| Formula | Method | Remark | Electron barrier [eV] | Hole barrier [eV] |
|---|---|---|---|---|
| single-layer GaS supported on ZrN(100) | r2SCAN+rVV10 with HSE06 band edges | the sheet didn't stay whole; this method failed a lab check: a barrier's change between two contacts, against spectra | 0.576 | 2.70 |
| TiSb₂(112) on AlN(0001)A, fit 3 | r2SCAN+rVV10 with HSE06 band edges | this method failed a lab check: a barrier's change between two metals on one substrate | 1.77 | 3.87 |
| Ti(101̄0) on HgCdTe₂(001) [zincblende (100)] | r2SCAN+rVV10 with HSE06 band edges | this method failed a lab check: a barrier's change between two metals on one substrate | 0.0219 | 0.411 |
| Ti₂O(0001) on AlSb(111)A, fit 2 | r2SCAN+rVV10 with HSE06 band edges | this method failed a lab check: a barrier's change between two metals on one substrate | 0.698 | 0.857 |
| TiSe₂(0001) on hexagonal GaN(101̄0) | r2SCAN+rVV10 with HSE06 band edges | this method failed a lab check: a barrier's change between two metals on one substrate | 2.04 | 1.16 |
| Al(111) on Rh₂O₃(001) | r2SCAN+rVV10 with HSE06 band edges | this method failed a lab check: a barrier's change between two metals on one substrate | 1.01 | 1.55 |
| Au(100) on BiOBr(001) | r2SCAN+rVV10 with HSE06 band edges | this method failed a lab check: a barrier's change between two metals on one substrate | -0.254 | 3.05 |
| Bi–Ge(110) interface | r2SCAN with HSE06 band edges | - | 0.636 | 0.0164 |
| Cmcm Y3Ge4(001) on Fm-3m MgO(100) | r2SCAN+rVV10 with HSE06 band edges | this method failed a lab check: a barrier's change between two metals on one substrate | 2.28 | 4.41 |
| Ag(100) on BaSnO₃(100) | r2SCAN+rVV10 with HSE06 band edges | this method failed a lab check: a barrier's change between two metals on one substrate | 0.0543 | 2.53 |
| Pmmn RuB2(110) on Fm-3m CdF2(111) | r2SCAN+rVV10 with HSE06 band edges | this method failed a lab check: a barrier's change between two metals on one substrate | 0.662 | 4.56 |
| Pt–AlGaAs₂(110) interface | r2SCAN with HSE06 band edges | this method failed a lab check: a barrier's change between two contacts on one III–V crystal; this method failed a lab check: a barrier's change between two nitrides or other such compounds on Si or Ge | 1.04 | 0.696 |